Computed values

When the (0001) surface of InTa3S6 (R32) is calculated with r2SCAN+rVV10, the surface energy is 0.25 J m-2.
We ran r2SCAN on a (10-11) slab of Ag14Ba2Cu3 (R-3m) and found that its workfunction is 3.20 eV.